Ti₃B₄ in Immm, orthorhombic, (110) top surface, current along [1-10], single crystal with fully diffuse surfaces | r2SCAN + a Boltzmann size-effect model (remark: not checked against measurements; its bulk resistivity comes from a calculation that missed its lab check) | electrical resistivity as a 5 nm thin film at 295 K: 28.5 uOhm cm | electrical resistivity as a 10 nm thin film at 295 K: 20.7 uOhm cm | electrical resistivity as a 20 nm thin film at 295 K: 16.6 uOhm cm
(0001) surface of titanium carrying 0.8 I per nm² on the terrace, etch step *TiI2 + *I → TiI3(g) (the Ti is an adatom, and takes I from the terrace), 1.19 nm² cell | rev-vdW-DF2//r2SCAN+rVV10 (remark: not checked against measurements; a higher saddle may lie on the way; its electronic state is in doubt; r2SCAN+rVV10's magnetism here may be an artefact) | E_act: 0.12 eV
the reaction TiCl* → Ti* + Cl* on Al-terminated Al3Ti(110) | harmonic transition-state theory on r2SCAN+rVV10//rev-vdW-DF2 (remark: the same calculation in rev-vdW-DF2 missed its lab check on barriers) | base-10 logarithm of the forward reaction rate constant in s⁻¹ at 200 °C: 0.5 | base-10 logarithm of the forward reaction rate constant in s⁻¹ at 300 °C: 2.6 | base-10 logarithm of the forward reaction rate constant in s⁻¹ at 400 °C: 4.0 | log10 of the backward rate constant in site⁻¹ s⁻¹ at 300 °C and unit coverages: 11.7
IGZO in P2/m, monoclinic, aluminum–hydrogen complex (Al_Ga–Hᵢ), Ga and Zn ordered in rows, charge +1 | r2SCAN (remark: such values missed their lab check) | O 1s EB(defective) − EB(pristine) in the initial-state picture for an atom 1.0 Å from the defect centre: 1.57 eV | O 1s EB(defective) − EB(pristine) in the initial-state picture for an atom 1.7 Å from the defect centre: 0.02 eV | initial-state O 1s core-level shift (CLS) in binding energy vs. pristine bulk, mean over 2 atoms 2.5 Å from the defect centre: 0.14 eV | O 1s EB(defective) − EB(pristine) in the initial-state picture for an atom 2.6 Å from the defect centre: 0.67 eV | initial-state O 1s core-level shift (CLS) in binding energy vs. pristine bulk, mean over 2 atoms 3.0 Å from the defect centre: 0.34 eV | initial-state O 1s core-level shift (CLS) in binding energy vs. pristine bulk, mean over 2 atoms 3.6 Å from the defect centre: 0.66 eV